DFT results

When the reaction HBr* + O* → OH* + Br* on Mo/N-terminated β-Mo2N(001) is calculated with r²SCAN+rVV10//rev-vdW-DF2 (remark: the same calculation in rev-vdW-DF2 missed its lab check; no saddle, as the path falls straight to the products), the energy of the proposed path's top above the separately adsorbed reactants is 0.03 eV.
When the reaction TaH* + H* → Ta* + H2* on N-terminated ε-TaN(10-11) is calculated with RPBE//rev-vdW-DF2 (remark: probably too high; no saddle, and the path may rise further; a reactant or product has no intact minimum), the energy of the proposed path's top above the separately adsorbed reactants is 1.80 eV.
When the elementary step RhCl(CO)₂* + H* ⟶ Rh(CO)₂* + HCl* on H-precovered Rh(111) at 11.9 H per nm² (1.01 nm² cell) is calculated with RPBE//rev-vdW-DF2 (remark: no saddle was found on the path), the energy of the proposed path's top above the separately adsorbed reactants is 0.82 eV.
We ran RPBE//rev-vdW-DF2 on the reaction IrF5* + AlH3F* → IrHF5* + AlH2F* on Ir(111) (remark: a bond is so stretched that an adsorbate may be little more than its pieces; the barrier may be far too high, as the path may not begin at the reactant's lowest pose; no saddle, and the path may rise further) and found that its energy of the proposed path's top above the separately adsorbed reactants is 2.29 eV.
When the conversion of Al(CH₃CH(CH₂)CH₃)3* and ScBr₃* into Al(CH₃CH(CH₂)CH₃)3Br* and ScBr₂* on aluminum/scandium-terminated Al₃Sc(111) is calculated with rev-vdW-DF2 (remark: this method missed its lab check; no saddle was found on the path), the energy of the proposed path's top above the separately adsorbed reactants is 1.24 eV.
We ran rev-vdW-DF2 on the reaction CuI* + Zn* → ZnI* + Cu* on Cu(111) (remark: this method missed its lab check; no saddle, and the path may rise further; the top lies below the separated reactants or products) and found that its energy of the proposed path's top above the separately adsorbed reactants is 0.13 eV.
We ran optB88-vdW//rev-vdW-DF2 on the Al(C₂H₅)₃F* + TiF₃* → Al(C₂H₅)₂F* + Ti(C₂H₅)F₃* step on the (110) surface of Al₃Ti with Al termination (remark: the same calculation in rev-vdW-DF2 missed its lab check; no saddle was found on the path) and found that its energy of the proposed path's top above the separately adsorbed reactants is 0.11 eV.
When the reaction MoO2I2* + AlH2* → AlH2I* + MoO2I* on Mo(110) is calculated with r²SCAN+rVV10//rev-vdW-DF2 (remark: the same calculation in rev-vdW-DF2 missed its lab check; no saddle, and the path may rise further), the energy of the proposed path's top above the separately adsorbed reactants is 1.22 eV.
When the Al(CH₃)₂* + RuCl₂(CO)₃* → Al(CH₃)₂Cl* + RuCl(CO)₃* step on the (100) surface of RuAl with Al termination is calculated with r²SCAN+rVV10//rev-vdW-DF2 (remark: the same calculation in rev-vdW-DF2 missed its lab check; close to its periodic image, so may depend on the cell's size; no saddle, as the path falls straight to the products; the top lies below the separated reactants or products), the energy of the proposed path's top above the separately adsorbed reactants is -0.05 eV.
We ran r²SCAN+rVV10//rev-vdW-DF2 on the reaction of adsorbed TaI₂ with adsorbed H to form adsorbed TaI and adsorbed HI on the Al-terminated (110) facet of Al₃Ta (remark: the same calculation in rev-vdW-DF2 missed its lab check; no saddle, and the path may rise further) and found that its energy of the proposed path's top above the separately adsorbed reactants is 2.06 eV.
We ran optB88-vdW//rev-vdW-DF2 on the reaction AlF* + H* → Al* + HF* on Al/Ir-terminated IrAl(110) (remark: the same calculation in rev-vdW-DF2 missed its lab check; no saddle was found on the path; the top lies below the separated reactants or products) and found that its energy of the proposed path's top above the separately adsorbed reactants is 2.56 eV.
When the reaction Al(C2H5)2* + RhCl3* → Al(C2H5)2Cl* + RhCl2* on Al/Rh-terminated RhAl(110) is calculated with optB88-vdW//rev-vdW-DF2 (remark: the same calculation in rev-vdW-DF2 missed its lab check; no saddle, as the path falls straight to the products; the top lies below the separated reactants or products), the energy of the proposed path's top above the separately adsorbed reactants is -0.29 eV.
We ran RPBE//rev-vdW-DF2 on Al(CH₃CH(CH₂)CH₃)2(ad) + TiI₄(ad) → Al(CH₃CH(CH₂)CH₃)2I(ad) + TiI₃(ad) on γ-TiAl(110) (Al-terminated) (remark: may include the slab's own magnetism; an adsorbed state has a lower form, perhaps behind a barrier; the program warned about an electronic state; close to its periodic image, so may depend on the cell's size; a lower minimum lies just before the saddle; no saddle was found on the path; the top lies below the separated reactants or products) and found that its energy of the proposed path's top above the separately adsorbed reactants is -0.71 eV.
When the reaction of adsorbed H₂O with adsorbed I to form adsorbed HI and adsorbed OH on the Si-terminated (111) facet of CoSi₂ is calculated with r²SCAN+rVV10//rev-vdW-DF2 (remark: the same calculation in rev-vdW-DF2 missed its lab check; no saddle, and the path may rise further; the top lies below the separated reactants or products), the energy of the proposed path's top above the separately adsorbed reactants is 0.81 eV.
We ran RPBE//rev-vdW-DF2 on the formation of Hhfac* and CH₃CH₂O* from hfac* and CH₃CH₂OH* on Ru(0001) (Hhfac: hexafluoroacetylacetone (enol), hfac: hexafluoroacetylacetonate) (remark: a lower minimum lies just before the saddle; no saddle was found on the path) and found that its energy of the proposed path's top above the separately adsorbed reactants is 0.27 eV.
We ran r²SCAN+rVV10//rev-vdW-DF2 on adsorbed HBr + adsorbed O → adsorbed OH + adsorbed Br over W(110) (remark: the same calculation in rev-vdW-DF2 missed its lab check; no saddle, as the path falls straight to the products; the top lies below the separated reactants or products) and found that its energy of the proposed path's top above the separately adsorbed reactants is -0.11 eV.
We ran optB88-vdW//rev-vdW-DF2 on the reaction TiI* + H* → Ti* + HI* on Si-terminated TiSi(210) (axes b < c < a) (remark: the same calculation in rev-vdW-DF2 missed its lab check; probably too high; no saddle, and the path may rise further) and found that its energy of the proposed path's top above the separately adsorbed reactants is 2.37 eV.